We ran r2SCAN+rVV10 on Nb₃In₄O₆ (space group P6̄m2) and found that its K0 is 121 GPa.
We ran r²SCAN on Rh₄Ru₃La₇NaSi₅ (space group Imm2) and found that its average volume per atom is 23.3 Å^3/atom.